Crystal  Symmetry  System  Method  Formation energy E<sub>f</sub> [eV]
AlO<sub>6</sub>TaYb<sub>2</sub>  No. 14  neutral Ta vacancy, Ta-rich  r2SCAN  0.15